Relaxed structures from a DFT study of S substituting for Si at the coincidence interface of B20 CoSi(001) with Ru(0001)

They can include metastable forms and reference structures, such as a clean host or a free molecule. Learned potentials proposed many of the starting structures, and made any amorphous part.

A slab (Co60Ru60SSi59, net moment 4.8 μB), relaxed in r2SCAN with the first 35 atoms held:
180
Lattice="8.7644 4.3822 0 -4.3822 8.7644 0 0 0 33.05" pbc="T T F"
Ru 1.381 4.234 12.715
Ru 6.152 5.039 12.69
Ru -1.704 7.624 12.703
Ru 2.967 8.652 12.695
Ru 4.85 10.353 12.693
Ru 2.334 11.246 12.71
Ru 2.068 1.656 12.791
Ru 4.05 3.344 12.825
Ru -1.215 5.095 12.826
Ru 0.808 6.862 12.789
Ru 5.459 7.745 12.759
Ru -0.606 2.473 12.948
Ru 0.221 9.456 12.897
Ru 3.491 5.972 13.019
Ru 4.301 12.973 13.023
Si -2.846 5.906 14.739
Co 2.367 3.61 14.833
Co 6.685 3.731 14.821
Si 1.518 5.778 14.766
Si 5.727 5.969 14.778
Co 2.265 7.986 14.801
Co -2.191 8.228 14.836
Si 1.44 10.272 14.757
Si 1.256 1.531 14.917
Co 6.71 8.083 14.86
Si 0.047 8.065 15.22
Si 0.102 3.701 15.255
Si 4.454 8.05 15.285
Si 4.497 3.641 15.475
Co 3.595 10.253 15.525
Si 4.423 12.406 15.517
Co -0.761 5.935 15.567
Co -0.76 10.262 15.617
Co 3.602 5.895 15.703
Co 7.911 5.92 15.659
S 0.846 6.837 4.884
Ru 2.514 7.114 6.441
Ru 3.558 1.846 6.516
Ru 0.925 2.731 6.541
Ru -1.672 3.591 6.514
Ru 5.601 3.62 6.531
Ru 3.029 4.446 6.533
Ru 0.33 5.255 6.466
Ru 7.656 5.346 6.521
Ru -2.317 6.231 6.521
Ru 5.004 6.235 6.521
Ru -0.302 8.065 6.45
Ru 4.446 8.848 6.513
Ru -2.834 8.863 6.521
Ru 1.84 9.789 6.513
Ru 3.879 11.496 6.499
Ru 2.883 8.575 8.541
Ru 0.262 9.477 8.54
Ru 4.929 10.361 8.546
Ru 2.023 1.572 8.594
Ru -0.618 2.45 8.57
Ru 4.053 3.335 8.567
Ru 1.441 4.211 8.578
Ru -1.197 5.071 8.554
Ru 6.12 5.086 8.577
Ru 3.467 5.96 8.578
Ru 0.857 6.832 8.583
Ru -1.781 7.711 8.557
Ru 5.535 7.705 8.559
Ru 2.318 11.223 8.557
Ru 4.367 12.987 8.561
Ru -0.213 8.009 10.642
Ru 4.45 8.86 10.614
Ru 3.603 1.861 10.687
Ru 0.914 2.724 10.71
Ru -1.682 3.595 10.713
Ru 5.6 3.592 10.652
Ru 3.012 4.505 10.747
Ru 0.327 5.38 10.67
Ru 7.725 5.375 10.718
Ru -2.264 6.21 10.67
Ru 5.005 6.245 10.686
Ru 2.412 7.102 10.72
Ru -2.849 8.847 10.715
Ru 1.803 9.728 10.674
Ru 3.862 11.547 10.656
Co 1.347 4.912 16.892
Co 5.728 4.955 16.925
Si -2.147 7.192 16.928
Co 1.349 9.297 16.874
Co 5.714 9.344 16.876
Si 2.246 11.55 16.941
Si 2.248 2.776 16.978
Si 2.22 7.156 16.967
Si 6.598 7.202 16.971
Co -3.053 9.342 16.971
Si -0.789 4.979 17.712
Si -0.778 9.35 17.741
Si 3.593 9.356 17.72
Co 0.101 2.741 17.843
Co 4.497 2.718 17.817
Si 3.605 4.976 17.787
Si 7.959 4.99 17.773
Co 0.093 7.103 17.825
Co 4.486 7.124 17.849
Co 4.467 11.489 17.807
Co 2.277 3.664 19.1
Co 6.656 3.655 19.089
Si 1.402 5.796 19.15
Co -2.097 8.038 19.09
Co 2.27 8.049 19.082
Co 6.656 8.063 19.088
Si 1.407 10.176 19.144
Si 5.785 10.189 19.133
Si 1.403 1.422 19.168
Si 5.788 5.805 19.163
Si 0.029 3.617 19.965
Si 4.422 3.607 19.961
Co -0.845 5.855 20.005
Co 3.542 5.853 20.022
Co 7.921 5.851 20.027
Si 0.036 7.995 19.964
Si 4.411 8.002 19.965
Co -0.835 10.236 20.018
Co 3.545 10.236 20.009
Si 4.418 12.373 19.96
Si 2.222 2.79 21.344
Co 1.35 4.934 21.298
Co 5.73 4.918 21.298
Si -2.161 7.173 21.34
Si 2.223 7.176 21.34
Si 6.606 7.175 21.342
Co -3.038 9.308 21.297
Co 1.355 9.318 21.295
Co 5.733 9.317 21.288
Si 2.235 11.555 21.344
Si -0.791 4.99 22.149
Si -0.787 9.363 22.145
Co 4.471 2.747 22.23
Co 0.083 2.754 22.211
Si 3.597 4.991 22.159
Si 7.982 4.992 22.175
Co 0.083 7.126 22.207
Co 4.471 7.131 22.209
Si 3.598 9.372 22.151
Co 4.469 11.524 22.229
Co 2.298 3.67 23.482
Co 6.665 3.678 23.484
Co 2.292 8.049 23.483
Co -2.102 8.064 23.471
Co 6.655 8.063 23.478
Si 1.381 1.431 23.565
Si 1.397 5.816 23.558
Si 5.78 5.805 23.561
Si 1.405 10.19 23.554
Si 5.771 10.209 23.555
Si 0.028 3.626 24.344
Si 4.421 3.614 24.378
Co -0.866 5.841 24.378
Co 3.539 5.838 24.385
Co 7.91 5.861 24.411
Si 0.018 7.984 24.357
Si 4.411 7.991 24.368
Co -0.851 10.234 24.358
Co 3.536 10.226 24.378
Si 4.359 12.432 24.453
Co -2.954 9.319 25.635
Co 1.368 9.267 25.638
Co 5.75 9.303 25.649
Co 1.387 4.903 25.653
Co 5.763 4.894 25.673
Si 2.274 2.755 25.938
Si 2.257 7.136 25.915
Si -2.136 7.165 25.931
Si 6.62 7.165 25.868
Si 2.235 11.462 25.892
Co 0.07 2.69 26.448
Co 4.455 2.695 26.492
Si -0.761 4.928 26.538
Si 3.616 4.892 26.548
Co 0.064 7.086 26.483
Co 4.441 7.079 26.493
Si -0.767 9.293 26.538
Si 3.592 9.272 26.543
Co 4.43 11.445 26.53
